r2SCAN on HSE06 geometries predicts that the (Si(Al)–Si(Al)) defect complex in θ-Al2O3 (charge state -1, total spin 1/2, on two Al sites coordinated by 4 and 6 O atoms at average distances of 1.77 and 1.93 Å respectively, approximate point group Cs) (remark: this charge is never the stable one) has a combined contribution of all aluminum atoms to the net spin magnetisation of 0.34 electrons, a combined contribution of all oxygen atoms to the net spin magnetisation of 0.38 electrons and a combined contribution of all silicon atoms to the net spin magnetisation of 0.28 electrons.
r2SCAN on HSE06 geometries predicts that the (Y(Al)–N(i)) defect complex in wurtzite AlN [P63mc, hexagonal] (net charge +1, spin quantum number 1, approx. C1 local symmetry) has a combined contribution of all aluminum atoms to the net spin magnetisation of 0.12 electrons, a combined contribution of all nitrogen atoms to the net spin magnetisation of 1.83 electrons and a combined contribution of all yttrium atoms to the net spin magnetisation of 0.05 electrons.